Calculated properties

Task: estimate the HSE06 hybrid DFT result for Ba3Sr3Pb2SO [I-42m, #121] (remark: doubtful: it includes the strain energy of another functional's geometry).
Answer: ΔE_mix vs. P-4m2 Ba3Sr3Pb2O2 and P-4m2 Ba3Sr3Pb2S2 3.791 meV per atom

Q: What does DFT (PBE) give for Ba6Sr6Pb4SO3 [Fmm2] (remark: doubtful: the cell and its end members may not have kept one structure)?
A: The ΔE_mix vs. P-4m2 Ba3Sr3Pb2O2 and P-4m2 Ba3Sr3Pb2S2 is 3.504 meV per atom.